ZrWC (P3m1), -1.5% biaxial strain in the (11-20) plane
functional: RPBE
average DOS within approximately ±0.2 eV of the Fermi level: 0.550 states/eV per atom
average band velocity magnitude at EF: 2.212 10⁵ m/s

rock-salt indium(III) arsenide (No. 225)
functional: DFT (PBEsol)
average DOS within approximately ±0.2 eV of the Fermi level: 0.564 states/eV per atom
average band velocity magnitude at EF: 8.504 10⁵ m/s
Voigt–Reuss–Hill shear modulus: 28.46 GPa
polycrystalline Young's modulus (Hill): 75.48 GPa
elastic stiffness c11: 152.1 GPa
elastic stiffness c12: 32.52 GPa
observed: InAs (F-43m): shear modulus = 28 GPa, Young's modulus = 74 GPa

LiRhAl2 (Fm-3m), +2% biaxial strain in the (001) plane
functional: DFT (PBE)
average DOS within approximately ±0.2 eV of the Fermi level: 0.382 states/eV per atom
average band velocity magnitude at EF: 7.939 10⁵ m/s
E_strained − E_unstrained: 3.760 meV atom⁻¹
avg. in-plane stress (+ = tension): 2.381 GPa

ordered Ta0.25Nb0.75C (No. 47), ε_[001] = -1.5%, uniaxial
functional: DFT (r2SCAN)
average DOS within approximately ±0.2 eV of the Fermi level: 0.335 states/eV per atom
uniaxial stress σ (positive in tension): -7.310 GPa